DFT results

PET-OMat-S+D3(BJ) (machine-learned potential) run on AsCaISr (Pmm2, no. 25), (001)-plane biaxial strain: +0.5% finished: strain energy = 0.106 meV per atom, average in-plane normal stress (+ tensile, − compressive) = 0.079 GPa